First-principles data

crystal; case; functional; remark; result
amorphous SiO₂ with a surface OH concentration of 4.1 × 10¹⁴ cm⁻²; "etch step (*O)2SiF2 + HCOOH(g) → (*O)SiF2(OCHO) + *OH (HCOOH breaking the Si-O back bond; once the site has reacted with 1 HF), site: Si, initial bonds: F 1.57 Å, F 1.58 Å, O 1.60 Å, O 1.61 Å, bond broken: 1.61 Å, cell area: 1.45 nm²"; transition-state theory on rev-vdW-DF2//r2SCAN+rVV10; "r2SCAN+rVV10 missed its lab check on barriers; one patch of a glass that a learned potential made; one site of one small amorphous model; the surface is metastable, as it has a lower form"; "log10 of the rate of crossing the barrier in s⁻¹ (from the gas at 1 Torr, per free site, 25 °C) -3.7; log10 of the rate of crossing the barrier in s⁻¹ (from the gas at 1 Torr, per free site, 250 °C) -1.8; log10 of the rate of crossing the barrier in s⁻¹ (from the gas at 1 Torr, per free site, 600 °C) -0.6; log10 of the rate constant of crossing the barrier in s⁻¹ (from the adsorbed state, 25 °C) -2.5; log10 of the rate constant of crossing the barrier in s⁻¹ (from the adsorbed state, 250 °C) 3.8; log10 of the rate constant of crossing the barrier in s⁻¹ (from the adsorbed state, 600 °C) 7.1"
Si(111) covered by 1 ML H (one per top Si atom); etch step (*Si)SiCl3 + HCl(g) → *SiH + SiCl4(g) (HCl breaking the last Si-Si back bond), surface unit cell of 1.15 nm²; transition-state theory on RPBE//r2SCAN+rVV10; r2SCAN+rVV10 missed its lab check on barriers; "log10 of the rate of crossing the barrier in s⁻¹ (from the gas at 1 Torr, per free site, 25 °C) -35.9; log10 of the rate of crossing the barrier in s⁻¹ (from the gas at 1 Torr, per free site, 250 °C) -19.4; log10 of the rate of crossing the barrier in s⁻¹ (from the gas at 1 Torr, per free site, 600 °C) -10.4"